Simulation summary

| Formula | Symmetry | Case | Functional | Remark | Barrier to splitting adsorbed NH3 in r2SCAN [eV] | Barrier to splitting gaseous NH3 in r2SCAN [eV] | Energy of NH3's fragments side by side in r2SCAN [eV] | Transition-state energy for splitting NH3 in r2SCAN [eV] |
|---|---|---|---|---|---|---|---|---|
| S1 Sc3 Se3 | I4132, No. 214 | (100) facet | r2SCAN | on (100), N next to Sc, H to Se | 1.66 | 0.55 | 0.38 | 0.552 |